Simulation summary

HfO2 on Si(001), Hf atom (bonded to 5 O at 1.99 to 2.29 Å and 1 Si at 3.15 Å; 3.2 Å from the defect's centre; 2.3 Å into the amorphous HfO2 from the interface) at a Si dangling bond (backed by three Si) (charge -1; 0.3 Å into the Si from the interface) in a stack | HSE06 ΔSCF (remark: atoms' shifts narrowly missed their lab check; one small model of the interface; the frozen core made Hf's shifts 21% too large in test molecules) | Hf 4f binding energy shift relative to the average inside the defect-free amorphous HfO2: -0.09 eV
cubic diamond (carbon), silicon–vacancy pair (Si_C–V_C), net spin 1 μB at charge +1 and 2 μB at charge 0 | DD-r²SCAN (remark: the carrier changes its orbital on the way; such barriers missed their lab check, and real ones can be far lower) | Marcus barrier for hole capture in charge state 0: 0.01 eV